We ran ωB97M-V/SMD//B3LYP-D4 with no outer waters on the [Mn(NH3)3(H2O)3]³⁺ complex in water (octahedral, S = 2) and found that its lowest Wiberg bond order from Mn to ammonia is 0.40, its highest Wiberg bond order from Mn to ammonia is 0.42, its lowest Wiberg bond order from Mn to water is 0.17 and its highest Wiberg bond order from Mn to water is 0.27.